Crystal & Case & Method & Remark & Result \\
\hline
OH⁻-mediated Si–N bond breaking in the Si(NH$_2$)$_3$-N(SiH$_3$)$_2$ cluster model of silicon nitride in water & microsolvated by 3 extra waters, 1 mol/L etchant, associative route & PBE0-D3(BJ)/SMD//B3LYP-D4 & this method missed its lab check; the change with temperature is unreliable; ωB97M-V's Si-N barriers are far below those from measured etch rates & lg(k/s⁻¹) per bond from Eyring theory at 80 °C and c(etchant) = 1 mol/L 1.7 \\
cleavage of the Si–Si bond in the Si cluster model Si(OH)$_3$-SiH$_3$ by aqueous OH⁻ & no further explicit waters, etchant at 1 mol/L, associative path & DLPNO-CCSD(T)/CBS//B3LYP-D4 plus ωB97M-V/SMD solvation & this method missed its lab check; the change with temperature is unreliable; with so few waters the separated reactants lie too high, so the etchant seems too reactive & lg(k/s⁻¹) per bond from Eyring theory at 80 °C and c(etchant) = 1 mol/L 4.2 \\
the aqueous cleavage of the Si-Si bond of SiH(GeH3)(SiH3)-SiH3 (a cluster model of SiGe) by HF2⁻ & 3 further explicit waters, etchant at 1 mol/L, associative path & ωB97M-V/C-PCM//B3LYP-D4 & this method missed its lab check; the change with temperature is unreliable & lg(k/s⁻¹) per bond from Eyring theory at 80 °C and c(etchant) = 1 mol/L -7.2 \\
the aqueous cleavage of the Ge-Si bond of Ge(SiH3)(OH)2-SiH3 (a cluster model of SiGe) by HF2⁻ with NH4⁺ & 3 further explicit waters, etchant at 1 mol/L, its parts already together, associative path & ωB97M-V/C-PCM//B3LYP-D4 & this method missed its lab check; the change with temperature is unreliable; ωB97M-V's barriers for Ge and SiGe are far above those from measured etch rates & log10 of the pseudo-first-order Eyring rate constant per bond in s⁻¹ at 80 °C and 1 mol/L preassociated etchant -8.3 \\
Si-Si bond oxidation by H$_2$O$_2$ in water (silicon cluster model Si(OH)$_2$F-SiH$_3$) & 3 extra explicit H2O, [etchant] = 1 M, multistep oxidation pathway & DLPNO-CCSD(T)/CBS//B3LYP-D4 plus ωB97M-V/SMD solvation & this method missed its lab check; the change with temperature is unreliable & lg(k/s⁻¹) per bond from Eyring theory at 80 °C and c(etchant) = 1 mol/L -1.1 \\
aqueous-phase oxidative attack of H$_2$O$_2$ on the Ge–Ge bond of a Ge(GeH$_3$)$_3$-GeH$_3$ cluster representing germanium & etchant conc. 1 M, single-step oxidation, 3 added explicit H₂O & r2SCAN-D4/SMD//B3LYP-D4 & this method missed its lab check; the change with temperature is unreliable; B3LYP-D4 and ωB97M-V disagree, so the saddle may be misplaced; ωB97M-V's barriers for Ge and SiGe are far above those from measured etch rates & lg(k/s⁻¹) per bond from Eyring theory at 80 °C and c(etchant) = 1 mol/L -5.2 \\
the aqueous cleavage of the Ti-N bond of Ti(OOH)(OH)2-NHTi(OH)3 (a cluster model of titanium nitride in peroxide) by HCl & 3 further explicit waters, etchant at 1 mol/L, its parts already together, a path on which the metal first binds the new group & LC-ωPBE-D3(BJ)/SMD//B3LYP-D4 & this method missed its lab check; the change with temperature is unreliable; the metal has fewer neighbors than in many solids, so may react far more easily than its film; the metal may hold too few waters; ωB97M-V's barriers on metals are below measured ones; forms with a further bridge, which can be much lower, were left out & log10 of the pseudo-first-order Eyring rate constant per bond in s⁻¹ at 80 °C and 1 mol/L preassociated etchant 6.8 \\
reaction of H$_2$SO$_4$ with Ga(OH)$_2$(H$_2$O)–AsH$_2$ (model compound for GaAs) that cleaves the Ga–As linkage in aqueous solution & explicit solvation by 3 extra waters, 1 molar etchant in preassociated form, bond from metal to entering group formed first & r2SCAN-D4/SMD//B3LYP-D4 & this method missed its lab check; the change with temperature is unreliable; the metal has fewer neighbors than in many solids, so may react far more easily than its film; the metal may hold too few waters; ωB97M-V's barriers on metals are below measured ones & log10 of the pseudo-first-order Eyring rate constant per bond in s⁻¹ at 80 °C and 1 mol/L preassociated etchant 4.1; log10 of the pseudo-first-order Eyring rate constant per bond in s⁻¹ at 160 °C and 1 mol/L preassociated etchant 5.7 \\
reaction of HF$_2$⁻(aq) with the low-k SiOCH model cluster Si(CH$_3$)(OH)$_2$-OSi(OH)$_3$ that cleaves the Si–O bond & microsolvated by 3 extra waters, 1 mol/L etchant, associative route & r2SCAN-D4/SMD//B3LYP-D4 & this method missed its lab check; the change with temperature is unreliable & lg(k/s⁻¹) per bond from Eyring theory at 80 °C and c(etchant) = 1 mol/L 5.0 \\
HF$_2$⁻-induced Si–O scission of Si(OSiH$_3$)$_2$(NH$_2$)-OSiH$_3$ (SiON cluster model) in water & microsolvated by 3 extra waters, 1 mol/L etchant, associative route & PBE0-D3(BJ)/SMD//B3LYP-D4 & this method missed its lab check; the change with temperature is unreliable; probably overstates the barrier, as another protonated group would leave first & lg(k/s⁻¹) per bond from Eyring theory at 80 °C and c(etchant) = 1 mol/L 2.9 \\
GaCl$_2$(H$_2$O)-NH$_2$ + H$_2$O$_2$ reaction in water (Ga–N bond oxidation, cluster model of GaN) & 3 extra explicit H2O, [etchant] = 1 M, multistep oxidation pathway & r2SCAN-D4/SMD//B3LYP-D4 & this method missed its lab check; the change with temperature is unreliable; the metal has fewer neighbors than in many solids, so may react far more easily than its film; the metal may hold too few waters; ωB97M-V's barriers on metals are below measured ones & lg(k/s⁻¹) per bond from Eyring theory at 80 °C and c(etchant) = 1 mol/L -6.1 \\
aqueous-phase B–O bond scission by H2O, assisted by H$_3$PO$_4$, in the B(OH)F–OSi(OH)$_3$ cluster model of borosilicate glass & microsolvated by 3 extra waters, 1 mol/L etchant, associative route & r2SCAN-D4/SMD//B3LYP-D4 & this method missed its lab check; the change with temperature is unreliable & lg(k/s⁻¹) per bond from Eyring theory at 80 °C and c(etchant) = 1 mol/L 5.0; lg(k/s⁻¹) per bond from Eyring theory at 160 °C and c(etchant) = 1 mol/L 4.7 \\